* V₆Mo₅Al (Immm, no. 71): r²SCAN ρ(300 K) for 8 nm × 8 nm wire (r2SCAN, SOC-corrected where applicable) 35.1 μΩ·cm, Drude transport lifetime τtr at room temperature 11.3 fs, r2SCAN Ziman electron-phonon resistivity at 77 K, SOC-corrected where applicable 2.64 μΩ·cm, r2SCAN plasma frequency 4.15 eV, d ln ρe-ph/dT at room temperature (r2SCAN, SOC-corrected where applicable) 0.388 % per K, r2SCAN electrical resistivity anisotropy ratio (max/min, including any SOC correction) 1.26
* Cs2AgYBr6 (Fm-3m), (100) surface: r²SCAN E_surf 0.20 J/m2
* V₅B₆ (Cmmm, no. 65): GGA-PBEsol smallest principal value of the phonon-limited resistivity tensor at room temperature 10.03 μΩ·cm, ρ_max/ρ_min over crystal directions 1.42, electron-phonon resistivity at 77 K in the Ziman approximation 0.40 μΩ·cm, phonon-limited temperature coefficient of resistivity α (300 K) 0.494 % per K, Drude transport lifetime τtr at room temperature 24.2 fs, ħω_p (PBEsol) 4.22 eV
* Y₃NiZn₃Ge₂ (P6̄2m, no. 189): isotropic Eliashberg theory in r2SCAN r2SCAN-based isotropic Migdal–Eliashberg critical temperature corrected for spin-orbit interaction where applicable 0.1 K
* NbNiGe₂ (P4/nmm, no. 129): r²SCAN (remark: the magnetic order is undecided) highest magnetic moment on any atom 0.44 Bohr magnetons, spontaneous magnetization 0.00 T, abs(P(EF)) 0.00 %, lowest energy among non-FM spin configurations, referenced to FM -2 meV per magnetic atom
* CaNiIn4 (Cmcm): r²SCAN rms Fermi velocity 8.12 10⁵ m/s, plasma frequency along the a axis 5.93 eV, plasma frequency along the b axis 4.05 eV, intraband plasma frequency for c-axis polarisation 5.00 eV
* Bi₃AsTe₆ (Pm, no. 6): r2SCAN+rVV10 volume per atom 33.4 Å³/atom
* Sb2SiTe4 (R-3m): vdW-DF-cx volume per atom 29.6 Å³/atom
* LaY₃Mn₄Si₄ (P4mm, no. 99): r²SCAN shear modulus 58 GPa, E-modulus 140 GPa
* GdRu₂Al₁₀ (Cmcm, no. 63): time-dependent r2SCAN main peak position of the TDDFT energy-loss function 16.9 eV
* In₃Se (R3̄m, no. 166), (101̄1)-oriented surface: r2SCAN+rVV10 work function φ 3.98 eV
* La₂Ni₄ZnSi₃ (P4̄m2, no. 115): r²SCAN minimum Grüneisen parameter of zone-center modes above 50 cm⁻¹ 1.51, Grüneisen parameter γ of the highest Γ-point mode 1.73, dω/dP of the highest-frequency Γ-point mode 4.42 cm⁻¹ per GPa, frequency of the highest optical mode at q = 0 neglecting LO–TO splitting 318 cm⁻¹, pressure coefficient of the highest-frequency Raman mode 4.42 cm⁻¹ per GPa, hydrostatic bulk modulus 124 GPa